With PBEsol, we obtain for O9ScSr3Ti2 (P-3m1, #164) a DOS near E_F (about ±0.4 eV) of 0.424 states/eV per atom.